DFT results

| Formula | Space group | System | Functional | Remark | Result |
|---|---|---|---|---|---|
| Ni3PdAl4Pb4 | P-43m | - | DFT-r2SCAN | - | volume 19 Å³/atom |
| D022 TaNi3(100) | #139 | 3.6 Å thick | DFT-PBEsol | - | density of states within about 0.2 eV of the Fermi level 1.377 states/eV per atom |
| Bi2Al4O9 | Pbam | - | LMBJ | - | calculated widest gap near the Fermi level 4.208 eV; calculated gap between filled and empty levels 4.208 eV |
| Al5PAsSb3(11-20) | #160 | 8.4 Å thick | HSE12 | - | calculated smallest direct gap 1.980 eV |
| intermetallic Nb3Au | #123 | - | DFT-HSE06 | doubtful: it includes the strain energy of another functional's geometry | energy of formation -0.1 eV/atom |
| InGa5AlAs7 | R3m | neutral As vacancy (site 5 of 7), 42-atom cell | r²SCAN+D3(BJ)-ATM | doubtful | net spin moment of the cell 0.077 μB; largest spin moment on one atom 0.011 μB |
| intermetallic NbFeNi2 | #139 | Ta_Nb defect, 1 out of 9 | r²SCAN+rVV10 | - | density of states within about 0.4 eV of the Fermi level 0.640 states/eV per atom; spin polarisation near the Fermi level -40.81 %; net spin moment of the cell 19.94 μB; largest spin moment on one atom 2.527 μB |
| intermetallic TaV2W3 | #123 | - | DFT-PBEsol | - | energy of formation -0.1 eV/atom |
| intermetallic Co3CuAl4 | #10 | - | DFT-PBEsol | - | bulk modulus 168 GPa |
| BaSb2B2O7 | #155 | - | r²SCAN+D3(BJ) | - | mean electron mass 0.65 m_e |
| intermetallic Sc2HfGa | #123 | - | DFT-HSE06 | - | calculated band gap 0.0 eV |
| yttrium molybdenum oxide Y2Mo2O7 | #227 | - | DFT-r2SCAN | - | density of states within about 0.4 eV of the Fermi level 0.224 states/eV per atom; spin polarisation near the Fermi level 99.98 %; largest spin moment on one atom 1.324 μB |
| NaBGeO4(100) | #82 | 9.6 Å thick | DFT-HSE06 | - | calculated band gap 3.8 eV |
| intermetallic BaMgAg | #129 | neutral v_Ag defect, periodic cell with 24 atoms | DFT-r2SCAN | - | density of states within about 0.4 eV of the Fermi level 0.745 states/eV per atom |
| intermetallic RuRh4Al5(110) | #123 | 6.3 Å thick | r²SCAN+SOC | - | work function 4.8 eV |
| Zn3S2Se | P-4m2 | Te substituting for Se, 1 in 8 | DFT-r2SCAN | - | calculated widest gap near the Fermi level 2.024 eV; calculated gap between filled and empty levels 2.024 eV |